Simulation summary

formula, symmetry, theory, bulk modulus [GPa]
As1 Ca4 I2 P1, P2/m, DFT-PBEsol, 35
C1 Se2 V2, R-3m, rVV10, 67